mBEEF gives Cu<sub>2</sub>HgSnS<sub>2</sub>Te<sub>2</sub> (#5) (remark: doubtful: it includes the strain energy of another functional's geometry) a formation energy of -0.25 eV/atom.
r2SCAN+SOC predicts that Au<sub>2</sub>ZnAsS<sub>4</sub> (#121) (remark: doubtful: it includes the strain energy of another functional's geometry) has a formation energy of -0.10 eV/atom.
MS-PBEl predicts that TiW<sub>2</sub>RuN<sub>2</sub> (#44) (remark: doubtful: it includes the strain energy of another functional's geometry) has a formation energy of -0.28 eV/atom.
MACE-MPA-0 (machine-learned potential) predicts that Mo<sub>2</sub>AlSb<sub>3</sub> (#115) has a formation energy of 0.04 eV/atom.
MS2 predicts that CsKCdS<sub>2</sub> (#156) has a formation energy of -0.87 eV/atom.
r2SCAN meta-GGA gives Mn<sub>2</sub>FeAl (#216) a formation energy of -0.04 eV/atom.
HSE06 hybrid DFT predicts that Cd3Hg2ZnS6 (P3m1) has a formation energy of -0.62 eV/atom.
HSE06 hybrid DFT predicts that ZrPtPdMg (#216) has a formation energy of -0.98 eV/atom.
r2SCAN+D3(BJ) predicts that BiScO3 (R-3) has a formation energy of -2.53 eV/atom.
DFT (PBEsol) predicts that Hg6S5Se (C222) has a formation energy of -0.20 eV/atom.
r2SCAN+D3(BJ) gives Na<sub>2</sub>CdSnSe<sub>2</sub>S<sub>2</sub> (#5) (remark: doubtful: it includes the strain energy of another functional's geometry) a formation energy of -0.94 eV/atom.
MS1 predicts that SrMg<sub>2</sub>InSn (#107) has a formation energy of -0.43 eV/atom.
r2SCAN meta-GGA predicts that In<sub>4</sub>Al<sub>4</sub>SbAs<sub>7</sub> (#160) has a formation energy of -0.43 eV/atom.
As measured, BP (cubic, F-43m) has a formation enthalpy of -27.6 kcal/mol (298 K). HSE06 hybrid DFT predicts that wurtzite BP (P63mc) (remark: doubtful: it includes the strain energy of another functional's geometry) has a formation energy of -0.48 eV/atom.
r2SCAN+SOC predicts that Ti<sub>2</sub>NbAl<sub>3</sub> (#65) has a formation energy of -0.44 eV/atom.
PET-MAD-S 1.6 (machine-learned potential) predicts that YAu3Ge (P4mm) has a formation energy of -0.48 eV/atom.